Computed values

Formula; Case; Method; Remark; Ti 2p3/2 chemical shift referenced to the substrate's own Ti 2p3/2 line [eV]
clean C54-TiSi₂(001); "surface Ti atom (bonded to 8 Si, and to N of the adsorbate; 0.1 Å above the adsorbate-free surface's top heavy atom) beside intact adsorbed HNMe2, coverage 0.64 per nm²"; RPBE ΔSCF on r2SCAN+rVV10 geometries; "its lab check passed, but had no case like this; the thin slab distorts; the surface is metastable, as it has a lower form"; 0.64